formula & case & theory & remark & result \\
\hline
free sheet of graphene & etch step O3(g) → O (on 2 C) + O2 (near the surface, with no covalent bond to it) (O3 breaking its O-O bond), simulation cell with a 1.30 nm² cross-section parallel to the surface & transition-state theory on rev-vdW-DF2//r2SCAN+rVV10 & not checked against measurements; its electronic state is in doubt & log10 of the reaction rate per free site (s⁻¹) from the gas at 1 Torr and 25 °C -6.0; log10 of the reaction rate per free site (s⁻¹) from the gas at 1 Torr and 250 °C -2.6; log10 of the reaction rate per free site (s⁻¹) from the gas at 1 Torr and 600 °C -0.6; log10 of the first-order rate constant in s⁻¹ for reaction of the adsorbed reactant at 25 °C -2.1; log10 of the first-order rate constant in s⁻¹ for reaction of the adsorbed reactant at 250 °C 3.7; log10 of the first-order rate constant in s⁻¹ for reaction of the adsorbed reactant at 600 °C 6.8 \\
OH-covered SiO2 (0001) surface (α-quartz model) with 9.7 silanediol-type hydroxyls per nm², counted as OH & etch step (*O)2SiF2 + HCOOH(g) → (*O)SiF2(OCHO) + *OH (HCOOH breaking the Si-O back bond), simulation cell with a 1.44 nm² cross-section parallel to the surface & transition-state theory on HSE06-D3(BJ)//r2SCAN+rVV10 & r2SCAN+rVV10 missed its lab check on barriers & log10 of the reaction rate per free site (s⁻¹) from the gas at 1 Torr and 25 °C -21.6; log10 of the reaction rate per free site (s⁻¹) from the gas at 1 Torr and 250 °C -12.6; log10 of the reaction rate per free site (s⁻¹) from the gas at 1 Torr and 600 °C -7.7; log10 of the first-order rate constant in s⁻¹ for reaction of the adsorbed reactant at 25 °C -20.9; log10 of the first-order rate constant in s⁻¹ for reaction of the adsorbed reactant at 250 °C -7.1; log10 of the first-order rate constant in s⁻¹ for reaction of the adsorbed reactant at 600 °C 0.2 \\
Si(100) 2×1 with both atoms of every dimer bearing one H & etch step (*Si)2(*SiH)Si(OH) + HF(g) → (*Si)2SiF(OH) + *SiH2 (HF breaking the Si-Si dimer bond), simulation cell with a 1.18 nm² cross-section parallel to the surface & transition-state theory on r2SCAN+rVV10 & this method missed its lab check on barriers & log10 of the reaction rate per free site (s⁻¹) from the gas at 1 Torr and 25 °C -13.7; log10 of the reaction rate per free site (s⁻¹) from the gas at 1 Torr and 250 °C -6.6; log10 of the reaction rate per free site (s⁻¹) from the gas at 1 Torr and 600 °C -2.7; log10 of the first-order rate constant in s⁻¹ for reaction of the adsorbed reactant at 25 °C -12.2; log10 of the first-order rate constant in s⁻¹ for reaction of the adsorbed reactant at 250 °C -1.5; log10 of the first-order rate constant in s⁻¹ for reaction of the adsorbed reactant at 600 °C 4.2 \\
β-Si3N4(0001) with 6.0 NH2 and 6.0 NH per nm² & etch step (*N)2(*NH)Si(SH) + H2O(g) → (*N)2(*NH)Si(OH) + H2S(g) (H2O replacing SH), 1.50 nm² cell & transition-state theory on rev-vdW-DF2//r2SCAN+rVV10 & r2SCAN+rVV10 missed its lab check on barriers; a higher saddle may lie on the way & log10 of the reaction rate per free site in s⁻¹ from the gas phase at 1 Torr and 25 °C -20.8; log10 of the reaction rate per free site in s⁻¹ from the gas phase at 1 Torr and 250 °C -11.1; log10 of the reaction rate per free site in s⁻¹ from the gas phase at 1 Torr and 600 °C -5.9; base-10 logarithm of the first-order rate constant in s⁻¹ for reaction of the adsorbed reactant at 25 °C -16.7; base-10 logarithm of the first-order rate constant in s⁻¹ for reaction of the adsorbed reactant at 250 °C -4.7; base-10 logarithm of the first-order rate constant in s⁻¹ for reaction of the adsorbed reactant at 600 °C 1.7 \\
Si0.5Ge0.5(100)-2×1 capped with one H per dimer atom & etch step (*Ge)2(*SiH)GeH + HF(g) → (*Ge)(*SiH)GeHF + *GeH (HF breaking the Ge-Ge back bond), simulation cell with a 1.22 nm² cross-section parallel to the surface & transition-state theory on ωB97M-V//r2SCAN+rVV10 & r2SCAN+rVV10 missed its lab check on barriers; one random arrangement of the alloy & log10 of the reaction rate per free site (s⁻¹) from the gas at 1 Torr and 25 °C -24.8; log10 of the reaction rate per free site (s⁻¹) from the gas at 1 Torr and 250 °C -12.8; log10 of the reaction rate per free site (s⁻¹) from the gas at 1 Torr and 600 °C -6.3; log10 of the first-order rate constant in s⁻¹ for reaction of the adsorbed reactant at 25 °C -18.9; log10 of the first-order rate constant in s⁻¹ for reaction of the adsorbed reactant at 250 °C -5.7 \\
H-terminated Ge(001)-(2×1) & reaction Si3H8(g) + H* → SiH3* + Si2H6(g) (exchange with a surface group; the molecule's Si atom gives one of its own H atoms to the leaving group, and takes the surface's) at a surface Ge atom, cell cross-section 2.56 nm² parallel to the surface & transition-state theory on RPBE//r2SCAN+rVV10 & not checked against measurements; a higher saddle may lie on the way & log10 of the reaction rate per free site in s⁻¹ from the gas at 1 Torr and 300 °C -16.7; log10 of the reaction rate per free site in s⁻¹ from the gas at 1 Torr and 400 °C -14.1; log10 of the reaction rate per free site in s⁻¹ from the gas at 1 Torr and 500 °C -12.1 \\
clean InP(110) & reaction SiH4(g) → SiH3* + H* (dissociative adsorption; SiH3 goes to the P atom and H to the In atom) at two bonded surface atoms (bare In and bare P), 1.47 nm² cell & transition-state theory on HSE06-D3(BJ)//r2SCAN+rVV10 & r2SCAN+rVV10 missed its lab check on barriers & log10 of the reaction rate per free site (s⁻¹) from the gas phase at 1 Torr and 400 °C -2.6; log10 of the reaction rate per free site (s⁻¹) from the gas phase at 1 Torr and 550 °C -1.5; log10 of the reaction rate per free site (s⁻¹) from the gas phase at 1 Torr and 700 °C -0.7; log10 of the first-order rate constant in s⁻¹ for barrier crossing from the adsorbed state at 400 °C 3.3; log10 of the first-order rate constant in s⁻¹ for barrier crossing from the adsorbed state at 550 °C 4.9; log10 of the first-order rate constant in s⁻¹ for barrier crossing from the adsorbed state at 700 °C 6.0 \\
clean Si(001)-2×1 with one Ga atom just underneath the site & reaction PH3(g) → PH2* + H* (dissociative adsorption) at the two atoms of one dimer (bare Si and bare Si), cell cross-section 2.36 nm² parallel to the surface & transition-state theory on RPBE//r2SCAN+rVV10 & r2SCAN+rVV10 missed its lab check on barriers & log10 of the reaction rate per free site in s⁻¹ from the gas at 1 Torr and 600 °C 2.1; log10 of the reaction rate per free site in s⁻¹ from the gas at 1 Torr and 800 °C 2.2; log10 of the reaction rate per free site in s⁻¹ from the gas at 1 Torr and 1000 °C 2.3 \\